Simulation summary

| crystal | symmetry | system | theory | remark | substitution energy [eV] |
|---|---|---|---|---|---|
| InGa$_{2}$TeSe$_{2}$ | P1 | Br substituting for Se (site 4 of 4), 1 of 12 replaced | PBEsol+D3(BJ) | doubtful: it includes the strain energy of another functional's geometry | 0.54 |
| Y$_{5}$Ni$_{2}$Te | Fmmm | Br substituting for Te, 1 of 4 replaced | vdW-DF-cx | doubtful: it includes the strain energy of another functional's geometry | 0.31 |
| Ga$_{6}$P$_{3}$As$_{2}$Sb | Cm | Sn substituting for As (site 2 of 2), 1 of 6 replaced | PBEsol | doubtful | 1.41 |
| AgCuHgGeTe$_{4}$ | I$\bar{4}$ | Na substituting for Hg, 1 of 5 replaced | PBEsol+D3(BJ) | doubtful: it includes the strain energy of another functional's geometry | -0.65 |
| Hf3Co2Zn3 | P31m | Ni substituting for Co, 1 in 6 | MS1 | doubtful: it includes the strain energy of another functional's geometry | -0.20 |
| NbOBr$_{2}$ (niobium oxide dibromide) | - | In substituting for Nb in a sheet, 1 of 8 replaced | PBEsol | - | 2.56 |
| Cs3Bi2Cl9 | P321 | Pb substituting for Bi, 1 in 4 | HSE06 | - | 0.99 |
| SiSe$_{2}$ (silicon diselenide) | P2$_{1}$/c | Ru substituting for Si (site 2 of 2), 1 of 8 replaced | HSE06 | doubtful: it includes the strain energy of another functional's geometry | 1.86 |
| MgSc$_{2}$Au$_{4}$Al | R$\bar{3}$m | In substituting for Mg, 1 of 4 replaced | PBEsol | - | 0.34 |
| HfRh$_{6}$Ge$_{3}$P | P$\bar{6}$m2 | Sn substituting for Ge, 1 of 9 replaced | PBEsol | - | 0.88 |
| InGa3N4 | P3m1 | Cd substituting for Ga (site 3 of 6), 1 in 18 | r²SCAN | - | 3.52 |
| B20 NiSi | P213 | Cd substituting for Ni, 1 in 16 | r²SCAN | - | 4.40 |
| InSbO$_{3}$ | - | Ge substituting for In in a sheet, 1 of 6 replaced | PET-OMat-S (machine-learned potential) | - | 0.93 |
| C15 NbCr$_{2}$ | Fd$\bar{3}$m | Cu substituting for Nb, 1 of 8 replaced | HSE06 | - | 1.14 |
| lautite (CuAsS) | - | Fe substituting for Cu, 1 of 8 replaced | r²SCAN+rVV10 | doubtful: it includes the strain energy of another functional's geometry | 0.38 |
| Ti2NiB2 | P4/mbm | Mn substituting for Ni, 1 in 8 | r²SCAN+rVV10 | - | 0.19 |
| TaMoS3Se | P1 | W substituting for Mo (next to 3 S and 3 Se), 1 in 4 | r²SCAN+rVV10 | doubtful: it includes the strain energy of another functional's geometry | 0.33 |
| AsOF | P2$_{1}$/c | Ge substituting for As, 1 of 8 replaced | r²SCAN | doubtful: it includes the strain energy of another functional's geometry | 0.61 |
| HfZr$_{3}$Sb$_{2}$P$_{2}$ | P3m1 | Br substituting for P (next to 3 Hf and 3 Zr), 1 of 8 replaced | TM | - | 2.63 |
| Na3TeH | P63/mmc | Sb substituting for Te, 1 in 6 | PBEsol+D3(BJ) | doubtful: it includes the strain energy of another functional's geometry | 2.43 |
| YSc$_{4}$Pd$_{5}$ | P4/mmm | Au substituting for Pd (site 2 of 3), 1 of 20 replaced | r²SCAN+SOC | doubtful: it includes the strain energy of another functional's geometry | -0.05 |
| A15 V$_{3}$Ir | Pm$\bar{3}$n | Li substituting for Ir, 1 of 8 replaced | BLYP | doubtful: it includes the strain energy of another functional's geometry | 3.39 |
| La$_{2}$Ag$_{3}$GaAl$_{4}$ | P$\bar{4}$m2 | Cd substituting for Ga, 1 of 4 replaced | r²SCAN+SOC | doubtful: it includes the strain energy of another functional's geometry | 0.55 |
| Ba$_{3}$Sr$_{4}$O$_{7}$ | Immm | Se substituting for O (site 4 of 4), 1 of 14 replaced | SevenNet-0 (machine-learned potential) | - | 2.27 |